Simulation summary

compound & space group & functional & specific heat c$_{v}$ at 298 K [J/g·K] \\
\hline
CsLa2CuTeS3 & Cmcm & r2SCAN+rVV10 & 0.272 \\
Zn$_{2}$TeSe & I-42d & r2SCAN+rVV10 & 0.283 \\
Ta$_{2}$O$_{5}$ & Cmcm & r²SCAN & 0.290 \\
post-perovskite CaRuO$_{3}$ & - & r²SCAN & 0.509 \\
Mg$_{2}$BN$_{2}$Br & C2/c & r²SCAN & 0.648 \\
BaSb$_{2}$F$_{12}$ & P-1 & r2SCAN+rVV10 & 0.500 \\
MnCr$_{2}$S$_{4}$ & C2/m & r²SCAN & 0.540 \\
CdGa$_{4}$Sb$_{4}$Se & R3m & r2SCAN+rVV10 & 0.248 \\
CsOsH$_{2}$Br$_{8}$ & P-1 & r2SCAN+rVV10 & 0.274 \\
Mg$_{5}$ZnN$_{4}$ & Pmmn & r²SCAN & 0.779 \\
CdZnS$_{2}$ & P-4m2 & r²SCAN & 0.378 \\
Sr$_{3}$CaSn$_{4}$O$_{12}$ & Pm & r²SCAN & 0.414 \\